DFT results

Ti3SiC4 (space group P-6m2) / GFN1-xTB (tight binding) / elastic constant C11: 71.14 GPa / elastic constant C12: 468.4 GPa / elastic constant C13: 89.99 GPa / elastic constant C33: 119.1 GPa / elastic constant C44: -7.35 GPa
monoclinic AgAuSrO2 (space group No. 15) / SCAN+rVV10 / hole mass (harmonic mean over directions): 0.482 m_e
CsIF2 (space group P63/mmc) / GGA-PBEsol / volume: 32.3 Å³/atom
rhombohedral CuCPS (space group No. 160), R3m atomic arrangement with 55% mixed pairs / r²SCAN / density: 2.869 g/cm³ / mean distance to the nearest neighbour: 1.760 Å / lattice constant a: 7.860 Å / lattice constant c: 17.99 Å